Calculations on interstitial H near the SiO2/Si(001) interface (distance to interface 1 = 2.7 Å, in a-SiO2, CN(O) = 1 at q = +1, CN(Si) = 1 at q = -1) with HISS (remark: one site in one model; its depth differs with its charge; the same calculation in HSE06 missed its lab check) yield an effective correlation energy U_eff at charge state 0 of -0.69 eV.

With r2SCAN, we obtain for interstitial O near the a-Al2O3/a-SiO2 interface (0.3 Å into the amorphous SiO2 from interface 2, bonded to 1 Al + 1 O + 1 Si at charge 0, bonded to 3 Al at charge -2) (remark: one site in one model; its depth differs with its charge; the same calculation in HSE06 missed its lab check) an effective correlation energy U_eff at charge state -1 of -0.16 eV.

With HSE06, we obtain for substitutional nitrogen (N_O) near the interface in an amorphous Al2O3-on-In3GaZn2O8 stack, both layers amorphous (distance to interface 1 = 6.9 Å, in a-In3GaZn2O8, nearest neighbors 1 × Ga, 1 × In, 2 × Zn) (remark: one site in one model; includes a wider rearrangement of the stack; not converged with the cell's size; this method missed its lab check) an effective correlation energy U_eff at charge state +2 of 0.09 eV, an effective correlation energy U_eff at charge state +1 of 0.22 eV and an effective correlation energy U_eff at charge state 0 of -1.14 eV.

Calculations on interstitial O near the a-ZrO2/a-Al2O3 interface (in amorphous Al2O3, 1.5 Å from interface 1, coordinated by 1 Al and 3 Zr in charge state +2 and by 3 Al and 1 Zr in charge state -2) with HISS (remark: one site in one model; the defect moves or rebonds away from this site; its depth differs with its charge; the same calculation in HSE06 missed its lab check) yield an effective correlation energy U_eff at charge state +1 of -0.89 eV.

With HSE06 (relaxed in HSE06), we obtain for interstitial O in amorphous In-Ga-Zn oxide (In:Ga:Zn = 3:2:1) (at a site where it rests at charge 0 as a peroxide ion, with O bonded to Ga at 1.89 Å, Ga at 2.06 Å, and O bonded to Ga at 2.08 Å, In at 2.15 Å, In at 2.34 Å) (remark: a learned potential made the glass; not checked against measurements, and a related check on crystals missed; one site in one model) a U_eff of -0.81 eV.

Calculations on an O vacancy near the interface of Hf0.5Zr0.5O2/SiO2 on Si(001) (4.6 Å into the amorphous Hf0.5Zr0.5O2 from interface 2, the first interface of SiO2 with Hf0.5Zr0.5O2, at a site bonded to 2 Hf + 1 Zr) with HSE06 (remark: one site in one model; a nearby site is lower; a lower state of another sort isn't counted; not converged with the cell's size; a lower structure may be missing; this method missed its lab check) yield an effective correlation energy U_eff at charge state +1 of -0.01 eV.

With TASK, we obtain for interstitial O near the interface of orthorhombic Hf0.5Zr0.5O2(100) on amorphous SiO2 (0.8 Å into the amorphous SiO2 from interface 2, bonded to 1 O + 1 Si at charge +2, bonded to 1 Hf + 2 Si at charge -2) (remark: one site in one model; not converged with the cell's size; the same calculation in HSE06 missed its lab check) an effective correlation energy U_eff at charge state -1 of -0.85 eV.

Calculations on an O vacancy near the interface of amorphous HfO2 on amorphous Al2O3 (0.1 Å into the amorphous Al2O3 from interface 1, at a site bonded to 1 Al + 2 Hf) with r2SCAN (remark: one site in one model; a nearby site is lower; a lower state of another sort isn't counted; the same calculation in HSE06 missed its lab check) yield an effective correlation energy U_eff at charge state 0 of 0.89 eV.

With HSE06, we obtain for a Ga vacancy near the interface of pseudomorphic Al0.25Ga0.75N on GaN(0001) (4.2 Å into the GaN from interface 2, the N face, (000-1), of GaN against Al0.25Ga0.75N, at a site bonded to 4 N) (remark: one site in one model; the defect moves or rebonds away from this site; includes a wider rearrangement of the stack; a broken-symmetry spin state; this method missed its lab check) an effective correlation energy U_eff at charge state +2 of 0.04 eV.

With r2SCAN, we obtain for interstitial O in amorphous In-Ga-Zn-O with an In:Ga:Zn atomic ratio of 1:3:2 (at a site where it rests at charge 0 as a peroxide ion, with O bonded to Ga at 1.94 Å, Ga at 2.12 Å, and O bonded to Zn at 2.02 Å, Ga at 2.16 Å, Zn at 2.19 Å) (remark: a learned potential made the glass; not checked against measurements, and a related check on crystals missed; a single hole may be bound too weakly; one site in one model; a lower form of another sort isn't counted) a U_eff of -0.02 eV.

Calculations on interstitial B near the a-SiO2/a-InGaZnO4 interface (d = 0.6 Å from interface 2 into a-SiO2, bonding: 3 O (q = +3), 3 O (q = +1)) with HSE06 (remark: one site in one model; includes a wider rearrangement of the stack; the defect moves or rebonds away from this site; not converged with the cell's size; an unsure charge correction; this method missed its lab check) yield an effective correlation energy U_eff at charge state +2 of -3.24 eV.

Calculations on V_O near the orthorhombic Hf0.5Zr0.5O2(100)/amorphous Al2O3 interface (site in the amorphous Al2O3 film, 4.2 Å off interface 1, CN = 3 (Al)) with r2SCAN (remark: one site in one model; not converged with the cell's size; a lower structure may be missing; the same calculation in HSE06 missed its lab check) yield an effective correlation energy U_eff at charge state +1 of -0.12 eV.

With r2SCAN, we obtain for Si on C's site near the interface of nitrided SiO2 on the polar faces of 4H-SiC (6.4 Å into the 4H-SiC from interface 1, the Si face, (0001), of 4H-SiC against nitrided SiO2, at a site bonded to 4 Si) (remark: one site in one model; the same calculation in HSE06 missed its lab check) an effective correlation energy U_eff at charge state +2 of 0.26 eV and an effective correlation energy U_eff at charge state +1 of 0.43 eV.

With HSE06, we obtain for V_Si near the Al2O3/4H-SiC(0001) interface (4H-SiC(0001) Si face against Al2O3, interface 1, 5.9 Å into the 4H-SiC, 4 C nearest neighbours) (remark: one site in one model; this method missed its lab check) an effective correlation energy U_eff at charge state -2 of 0.29 eV and an effective correlation energy U_eff at charge state -3 of 0.47 eV.

Calculations on vacant Al site near the boundary between Al2O3 and Al0.25Ga0.75N(0001) (interface 1: Ga-polar Al0.25Ga0.75N(0001) against Al2O3, site 0.8 Å into Al0.25Ga0.75N with 3 N and 1 O neighbours) with r2SCAN (remark: one site in one model; includes a wider rearrangement of the stack; not converged with the cell's size; a broken-symmetry spin state; the same calculation in HSE06 missed its lab check) yield an effective correlation energy U_eff at charge state +1 of 0.56 eV and an effective correlation energy U_eff at charge state 0 of -1.13 eV.

With r2SCAN, we obtain for a Si vacancy near the interface of pseudomorphic Si0.5Ge0.5 on Si(001) (7.5 Å into the Si from interface 1, at a site bonded to 4 Si) (remark: one site in one model; the same calculation in HSE06 missed its lab check) an effective correlation energy U_eff at charge state +1 of 0.06 eV, an effective correlation energy U_eff at charge state 0 of 0.43 eV and an effective correlation energy U_eff at charge state -1 of 0.12 eV.